First-principles data

Hf(NH3)CpCl3 adsorbed on Hf/N-terminated HfN(100)
functional: optB88-vdW//rev-vdW-DF2
remark: the same calculation in rev-vdW-DF2 missed its lab check; an adsorbate's ring lies on the surface, and has nearly left its metal
formation energy (reference states: Hf(s), CH4(g), HCl(g), NH3(g), H2(g)): -4.57 eV

H interstitial near the interfaces of HfO2 on SiO2 on Si(001), 2.0 Å into the amorphous HfO2 from interface 3, the second interface of SiO2 with HfO2, bonded to 1 O at charge +1, bonded to 2 Hf at charge -1, Fermi level at the VBM of Si, against H2 molecules
functional: r2SCAN
remark: one site in one model; its depth differs with its charge; not checked against measurements
defect formation energy in charge state -1: 0.42 eV

oxygen vacancy near the interface between Al2O3 and In-terminated InAs(001), 0.2 Å into the InAs from interface 2, the lower cation-terminated (001) face of InAs against Al2O3, at a site bonded to 1 Al + 2 In, Fermi level at the VBM of InAs, against O2 molecules
functional: HISS
remark: one site in one model; includes a wider rearrangement of the stack; not converged with the cell's size; an unsure charge correction; not checked against measurements
defect formation energy in charge state +2: -0.04 eV

H(ads) on Ir(111) precovered with C5H5 at 1.9 groups/nm², supercell area of 1.61 nm²
functional: r2SCAN+rVV10//rev-vdW-DF2
remark: the same calculation in rev-vdW-DF2 missed its lab check on clean surfaces; the layer has a lower arrangement that the search missed
formation energy w.r.t. H2 gas: -0.64 eV

In vacancy near the interface of Al2O3 on In-terminated InP(001), 0.2 Å into the InP from interface 1, the upper cation-terminated (001) face of InP against Al2O3, at a site bonded to 3 O + 2 P, Fermi level at the VBM of InP, against tetragonal In
functional: HISS
remark: one site in one model; the defect moves or rebonds away from this site; includes a wider rearrangement of the stack; a hybrid's energy for a metal is a doubtful reference; not checked against measurements
defect formation energy in charge state +2: 1.47 eV
defect formation energy in charge state +1: 1.66 eV

CH3C(C)(CH2)NH2 on the (111) surface of platinum
functional: rev-vdW-DF2
remark: this method missed its lab check
formation energy (gas-phase references: CH4, NH3, H2): 3.17 eV

Al(CH3CH(CH2)CH3)(hfac) adsorbed on Al/Cu-terminated θ-CuAl2(101), hfac: hexafluoroacetylacetonate
functional: rev-vdW-DF2
remark: this method missed its lab check
formation energy (reference states: Al(s), CH4(g), H2O(g), HF(g), H2(g)): 8.60 eV

interstitial O near the interface of HfO2 on Si(001), 6.5 Å into the amorphous HfO2 from interface 1, the upper (001) face of Si against HfO2, bonded to 3 Hf + 1 O at charge 0, bonded to 3 Hf at charge -2, Fermi level at the VBM of Si, against O2 molecules
functional: HSE06
remark: one site in one model; includes a wider rearrangement of the stack; its depth differs with its charge; not checked against measurements
defect formation energy in charge state -2: -0.73 eV

interstitial O near the interface of ZrO2/SiO2 on Si(001), 1.5 Å into the amorphous SiO2 from interface 3, the second interface of SiO2 with ZrO2, bonded to 1 O + 1 Si at charge 0, bonded to 2 Si at charge -2, Fermi level at the VBM of Si, against O2 molecules
functional: HISS
remark: one site in one model; not converged with the cell's size; not checked against measurements
defect formation energy in charge state -1: 0.96 eV
defect formation energy in charge state -2: -0.30 eV

an In vacancy near the interface of pseudomorphic In0.5Ga0.5As on InP(001), 2.2 Å into the In0.5Ga0.5As from interface 1, at a site bonded to 4 As, Fermi level at the VBM of In0.5Ga0.5As, against tetragonal In
functional: r2SCAN
remark: one site in one model; a broken-symmetry spin state; not checked against measurements
defect formation energy in charge state -1: 3.55 eV

C_i near SiO2/4H-SiC on the polar (0001) and (0001̄) faces (model 3), 1.3 Å into the amorphous SiO2 from interface 1, the Si face, (0001), of 4H-SiC against SiO2, bonded to 1 O + 1 Si at charge +2, bonded to 1 O + 2 Si at charge -2, Fermi level at the VBM of 4H-SiC, against graphite
functional: HISS
remark: one site in one model; includes a wider rearrangement of the stack; not checked against measurements
defect formation energy in charge state +2: 2.99 eV
defect formation energy in charge state +1: 3.17 eV
defect formation energy in charge state 0: 3.76 eV
defect formation energy in charge state -1: 6.99 eV
defect formation energy in charge state -2: 10.93 eV

F-for-O substitution in amorphous In-Zn oxide with 1 In to every 5 Zn, O site initially coordinated by four Zn (1.93, 1.99, 2.04, 2.07 Å), Fermi level at the CBM, chemical potentials from ½F2 and ½O2
functional: DD-PBE0
remark: a learned potential made the glass; not checked against measurements; one site in one model
formation energy in charge state +1: -1.63 eV

fluorine-on-oxygen substitutional defect in InGaZnO4 (amorphous), on a threefold O site with Ga (1.83, 1.85 Å) and Zn (1.96 Å) neighbors in the defect-free host, Fermi energy at the conduction band edge, with respect to ½F2 and ½O2
functional: DD-PBE0
remark: a learned potential made the glass; not checked against measurements; one site in one model; includes a lasting rearrangement of the glass
formation energy in charge state +1: 0.15 eV

interstitial H near the interface of amorphous HfO2 on amorphous SiO2, 1.8 Å into the amorphous HfO2 from interface 1, bonded to 1 O at charge +1, bonded to 2 Hf at charge -1, Fermi level at the VBM of amorphous HfO2, against H2 molecules
functional: HISS
remark: one site in one model; not checked against measurements
defect formation energy in charge state -1: 5.31 eV

substitutional Ga on the As site near the interface of Al2O3 on In0.5Ga0.5As(110), 0.7 Å into the In0.5Ga0.5As from interface 1, the upper (110) face of In0.5Ga0.5As against Al2O3, at a site bonded to 1 Al + 2 Ga + 1 In, Fermi level at the VBM of In0.5Ga0.5As, against α-Ga and grey As
functional: HISS
remark: one site in one model; includes a wider rearrangement of the stack; a hybrid's energy for a metal is a doubtful reference; not checked against measurements
defect formation energy in charge state +1: 0.02 eV

N adatom on Ru(10-15) precovered with 8.9 NH per nm², supercell area of 1.35 nm²
functional: RPBE//rev-vdW-DF2
remark: the same calculation in rev-vdW-DF2 missed its lab check on clean surfaces; the layer rearranges into a higher form than its reference, and a lower one may exist
ΔE_form (ref. NH3(g) and H2(g)): 1.60 eV
E_ads − E_ads(clean surface), positive if weaker: 1.52 eV

H atom adsorbed on Rh(211) precovered with 1.7 methylcyclopentadienyl (MeCp) groups per nm², supercell area of 1.78 nm²
functional: r2SCAN+rVV10//rev-vdW-DF2
remark: the same calculation in rev-vdW-DF2 missed its lab check on clean surfaces; the layer has a lower arrangement that the search missed; the slab's lower magnetic state isn't used
formation energy w.r.t. H2 gas: -0.72 eV

Si-terminated HfSi(210) slab with SiBrCl2 adsorbed (bulk axes b < c < a)
functional: RPBE//rev-vdW-DF2
remark: the same calculation in rev-vdW-DF2 missed its lab check; some starts fell apart, so it may be short-lived
formation energy (gas-phase reference states: HCl, SiH4, HBr, H2): -3.05 eV

adsorbed atomic H on Si-terminated NbSi2(10-12) precovered with 9.1 × 10¹⁴ Cl atoms/cm², supercell area of 1.53 nm²
functional: RPBE//rev-vdW-DF2
remark: the same calculation in rev-vdW-DF2 missed its lab check on clean surfaces; the surface itself rearranges; the layer rearranges into a lower form than its reference; the layer has a lower arrangement that the search missed; the search may have missed a lower arrangement of the layer; may include a further rebuilding of the surface
formation energy w.r.t. H2 gas: -0.08 eV
E_ads − E_ads(clean surface), positive if weaker: 0.23 eV

missing O atom near the interface of a HfO2 film on GaN(0001), 1.9 Å into amorphous HfO2 from interface 2 (N face, (000-1), of GaN), site bonded to 2 Hf, E_F at the GaN VBM, relative to O2 molecules
functional: HISS
remark: one site in one model; a nearby site is lower; a lower state of another sort isn't counted; includes a wider rearrangement of the stack; not converged with the cell's size; a lower structure may be missing; not checked against measurements
defect formation energy in charge state +2: -1.96 eV

missing oxygen atom near the interface of o-Hf0.5Zr0.5O2(100) on a-Al2O3, 1.3 Å into the amorphous Al2O3 from interface 1, at a site bonded to 3 Al, Fermi level at the VBM of orthorhombic Hf0.5Zr0.5O2, against O2 molecules
functional: r2SCAN
remark: one site in one model; includes a wider rearrangement of the stack; not converged with the cell's size; a lower structure may be missing; not checked against measurements
defect formation energy in charge state +2: 0.75 eV

O at an interstitial site near the interface between (0001)-oriented 4H-SiC and its Al2O3 overlayer, 0.4 Å into the amorphous Al2O3 from interface 2, the C face, (000-1), of 4H-SiC against Al2O3, bonded to 1 C + 2 Si at charge +2, bonded to 1 Al + 1 C at charge -2, Fermi level at the VBM of 4H-SiC, against O2 molecules
functional: HISS
remark: one site in one model; includes a wider rearrangement of the stack; involves a charge that breaks a bond of the interface's own; not converged with the cell's size; not checked against measurements
defect formation energy in charge state -1: -0.13 eV
defect formation energy in charge state -2: 0.39 eV

a Ge vacancy near the interface of SiO2 on relaxed Si0.25Ge0.75(001), 9.0 Å into the Si0.25Ge0.75 from interface 2, at a site bonded to 3 Ge + 1 Si, Fermi level at the VBM of Si0.25Ge0.75, against Ge
functional: r2SCAN
remark: one site in one model; not checked against measurements
defect formation energy in charge state -4: 5.22 eV

N on Si's site near the interface of SiO2 on Si(001), 2.9 Å into the Si from interface 2, at a site bonded to 4 Si, Fermi level at the VBM of Si, against N2 molecules and Si
functional: HSE06
remark: one site in one model; not checked against measurements
defect formation energy in charge state +1: 1.48 eV
defect formation energy in charge state 0: 1.62 eV
defect formation energy in charge state -1: 2.49 eV

SiH2CH3_ad on the Si termination of tetragonal MoSi2(112) already bearing Br adatoms at an areal density of 6.5 nm⁻², supercell area of 1.24 nm²
functional: RPBE//rev-vdW-DF2
remark: the same calculation in rev-vdW-DF2 missed its lab check on clean surfaces; the surface itself rearranges; the layer rearranges into a higher form than its reference, and a lower one may exist; the layer has a lower arrangement that the search missed
formation energy (gas-phase references: CH4, SiH4, H2): 1.28 eV
E_ads − E_ads(clean surface), positive if weaker: 1.44 eV

NiCp adsorbed on Si-terminated NiSi2(111) precovered with 15.6 Ni per nm², supercell area of 1.15 nm²
functional: r2SCAN+rVV10//rev-vdW-DF2
remark: the same calculation in rev-vdW-DF2 missed its lab check on clean surfaces
formation energy w.r.t. Ni(s) + CH4(g) + H2(g): 5.27 eV

a-In-Ga-Zn-O (In:Ga:Zn = 3:1:1) containing an F_i defect, site where it relaxes to a fluoride ion in the -1 charge state, F coordinated to two In (2.20, 2.25 Å) and one Zn (2.26 Å), Fermi level at the CBM, referenced to ½F2
functional: HSE06
remark: a learned potential made the glass; not checked against measurements; one site in one model
formation energy in charge state -1: -2.62 eV

SiH3SiH2 adsorbed on I-precovered Mo(321) with 6.3 I atoms per nm², supercell area of 1.11 nm²
functional: optB88-vdW//rev-vdW-DF2
remark: the same calculation in rev-vdW-DF2 missed its lab check on clean surfaces; the layer rearranges into a higher form than its reference, and a lower one may exist; an adsorbate has partly split
ΔE_form (ref. SiH4(g) and H2(g)): -1.37 eV

SiHI2 on MnP-type RhSi(011) (axes b < a < c), Si termination, precovered with 12.6 Si per nm², supercell area of 1.58 nm²
functional: optB88-vdW//rev-vdW-DF2
remark: the same calculation in rev-vdW-DF2 missed its lab check on clean surfaces; the search may have missed a lower arrangement of the layer
formation energy (gas-phase references: HI, SiH4, H2): -2.55 eV

an N vacancy near the interface of SiO2 on the polar faces of Al0.25Ga0.75N, 3.9 Å into the Al0.25Ga0.75N from interface 1, the metal face, (0001), of Al0.25Ga0.75N against SiO2, at a site bonded to 2 Al + 2 Ga, Fermi level at the VBM of Al0.25Ga0.75N, against N2 molecules
functional: r2SCAN
remark: one site in one model; includes a wider rearrangement of the stack; not checked against measurements
defect formation energy in charge state +2: 2.31 eV
defect formation energy in charge state +1: 2.38 eV
defect formation energy in charge state 0: 4.97 eV

V_O near the interface of amorphous SiO2 deposited on monolayer MoS2, site with bonds to 2 Si in the amorphous SiO2 layer, 5.1 Å from interface 1, E_F at the top of the monolayer MoS2 valence band, with respect to O2 molecules
functional: r2SCAN+rVV10
remark: one site in one model; not checked against measurements
defect formation energy in charge state +1: 5.94 eV
defect formation energy in charge state 0: 5.30 eV

CH3CH(CH3)NCH(ads) on the mixed Ni–Si termination of NiSi(010) (unit cell edges b < a < c)
functional: optB88-vdW//rev-vdW-DF2
remark: the same calculation in rev-vdW-DF2 missed its lab check
formation energy (gas-phase references: CH4, NH3, H2): 2.22 eV